| Formula | Space group | System | Functional | Remark | Result |
|---|---|---|---|---|---|
| isolated Ni⁰–I⁰ atom pair | - | lowest electronic state found, classical scattering by the repulsive part of the potential, I striking Ni at rest, by laboratory energy | scalar-relativistic r²SCAN | not checked against measurements | nuclear stopping cross section (at 316 eV) 588 eV Å²; nuclear stopping cross section (at 949 eV) 1140 eV Å²; nuclear stopping cross section (at 3162 eV) 2110 eV Å²; nuclear stopping cross section (at 9486 eV) 3350 eV Å² |
| Al3Ti | I4/mmm | (211) surface, outer planes as cut: Al/Ti/Al/Al at depths of 0.0/0.4/0.8/1.3 Å, axes: 3.8 × 3.8 × 8.6 Å | optB88-vdW//rev-vdW-DF2 | not checked against measurements | surface energy (at mid-range chemical potentials) 1.93 J/m² |